Computed values

## WRu5Si4 (P4/mmm)
DFT-PBEsol results
remark: without LO-TO splitting
ω_max(Γ): 467 1/cm

## CoCuAl2 (Imm2)
HSEsol results
V/N: 11.9 Å^3/atom

## CaMg3Se4 (Cm), uniaxial ε_[010] = -3.6%, ε⊥ = 0
DFT-PBEsol results
lowest optical-branch frequency at the BZ center (negative for an imaginary mode): 22.36 1/cm
one-third of the trace of the high-frequency dielectric tensor: 4.665
zero-frequency electronic refractive index (directional average): 2.160

## ordered GaP0.2As0.2Sb0.6 (R3m), +1.5% uniaxial strain parallel to [11-20]
DFT-PBEsol results
lowest optical-branch frequency at the BZ center (negative for an imaginary mode): 34.38 1/cm

## La2Si2Te (R-3m)
DFT-PBEsol results
electron-phonon resistivity at 300 K: 25.6 μΩ·cm

## Cs3RbTlBr5 (P1)
DFT-PBEsol results
bulk modulus: 13 GPa

## SrPdSn3 (Fmm2)
DFT-r2SCAN results
average DOS within approximately ±0.4 eV of the Fermi level: 0.325 states/eV per atom

## magnesium metasilicate (R32)
G0W0+BSE results
RI at 589 nm (incl. excitons): 1.744
experiment: MgSiO3 (clinoenstatite): refractive index = 1.66 (at 589 nm, single listed index)

## Zn6S3Se2Te (P-4m2)
DFT-r2SCAN results
remark: without LO-TO splitting
ω_max(Γ): 313 1/cm

## Sn2Ge5Si (P3m1), -1.5% uniaxial strain along [0001]
PET-OMat-S (machine-learned potential) results
remark: without LO-TO splitting
ω_max(Γ): 369 1/cm

## Ca3PtO4 (I4/mmm)
DFT-PBEsol results
remark: doubtful: two programs disagree under PBEsol
enthalpy of formation: -2.29 eV per atom

## La2PtGe3 (Imm2)
DFT-r2SCAN results
V/N: 23.2 Å^3/atom